Computed values

With hybrid DFT (HSE06), we obtain for a hydrogen interstitial defect neighboring a hydrogen interstitial defect (H_i–H_i) in rutile (titanium(IV) oxide) (charge 0, spin 1, about C1 symmetry, nucleus: H with 1 O at 0.98 Å, part of the defect, 3.69 Å from the atom with the most spin) a weakest principal component of the ¹H hyperfine interaction of -0.38 MHz, a ¹H hyperfine parameter A_2 (principal values ordered by magnitude) of -0.86 MHz and a strongest principal component of the ¹H hyperfine interaction of 1.20 MHz. Calculations on a hydrogen interstitial defect neighboring boron incorporated on the silicon sublattice (H_i–B_Si) in alpha-quartz silicon(IV) oxide (#154) (charge -1, spin 1/2, about C1 symmetry, nucleus: H with 6 O at 2.21 to 2.49 Å and 2 Si at 2.37 to 2.47 Å, part of the defect and with the most spin) with hybrid DFT (HSE06) (remark: this charge is never the stable one) yield a weakest principal component of the ¹H hyperfine interaction of 1422 MHz, a ¹H hyperfine parameter A_2 (principal values ordered by magnitude) of 1424 MHz and a strongest principal component of the ¹H hyperfine interaction of 1433 MHz. Calculations on B on Si's site next to interstitial H in 4H-SiC (P63mc) (4H polytype, charge -1, spin 1/2, on the hexagonal site of Si, about C3v symmetry, nucleus: H with 1 C at 1.09 Å, part of the defect, 1.71 Å from the atom with the most spin) with hybrid DFT (HSE06) yield a weakest principal component of the ¹H hyperfine interaction of 7.72 MHz, a ¹H hyperfine parameter A_2 (principal values ordered by magnitude) of -24.4 MHz and a strongest principal component of the ¹H hyperfine interaction of -24.4 MHz. Calculations on N on C's site next to interstitial H in C (Fd-3m) (charge +1, spin 1/2, about C3v symmetry, nucleus: H with 1 N at 1.07 Å and 1 C at 1.20 Å, part of the defect, 1.2 Å from the atom with the most spin) with hybrid DFT (HSE06) yield a weakest principal component of the ¹H hyperfine interaction of -99.5 MHz, a ¹H hyperfine parameter A_2 (principal values ordered by magnitude) of -99.5 MHz and a strongest principal component of the ¹H hyperfine interaction of 121 MHz. With hybrid DFT (HSE06), we obtain for a hydrogen interstitial defect neighboring a substitutional zinc atom (H_i–Zn_Si) in elemental silicon-I (charge 0, spin 1/2, about C1 symmetry, nucleus: H with 1 Si at 1.48 Å and 1 Zn at 1.75 Å, part of the defect, 3.23 Å from the atom with the most spin) (remark: probably depends on the cell's size) a weakest principal component of the ¹H hyperfine interaction of -0.59 MHz, a ¹H hyperfine parameter A_2 (principal values ordered by magnitude) of 1.02 MHz and a strongest principal component of the ¹H hyperfine interaction of -3.21 MHz. Calculations on a hydrogen interstitial defect neighboring a fluorine interstitial defect (H_i–F_i) in wurtzite gallium mononitride (#186) (charge +1, spin 1/2, about C1 symmetry, nucleus: H with 1 N at 1.02 Å, part of the defect, 1.02 Å from the atom with the most spin) with hybrid DFT (HSE06) (remark: a lower, rearranged state exists) yield a weakest principal component of the ¹H hyperfine interaction of 4.12 MHz, a ¹H hyperfine parameter A_2 (principal values ordered by magnitude) of -58.5 MHz and a strongest principal component of the ¹H hyperfine interaction of -101 MHz. With hybrid DFT (HSE06), we obtain for a hydrogen interstitial defect (H_i) in zircon-type hafnium(IV) silicate (charge 0, spin 1/2, about C2 symmetry, nucleus: H with 2 Si at 1.91 Å and 4 O at 1.92 to 2.04 Å, part of the defect and with the most spin) (remark: this charge is never the stable one) a weakest principal component of the ¹H hyperfine interaction of 1224 MHz, a ¹H hyperfine parameter A_2 (principal values ordered by magnitude) of 1242 MHz and a strongest principal component of the ¹H hyperfine interaction of 1243 MHz. With hybrid DFT (HSE06), we obtain for a hydrogen interstitial defect neighboring a nitrogen vacancy (H_i–V_N) in h-boron nitride (at the measured lattice, charge +1, spin 1/2, about Cs symmetry, nucleus: H with 1 B at 1.22 Å, part of the defect, 2.07 Å from the atom with the most spin) (remark: this charge is never the stable one) a weakest principal component of the ¹H hyperfine interaction of 147 MHz, a ¹H hyperfine parameter A_2 (principal values ordered by magnitude) of 151 MHz and a strongest principal component of the ¹H hyperfine interaction of 190 MHz.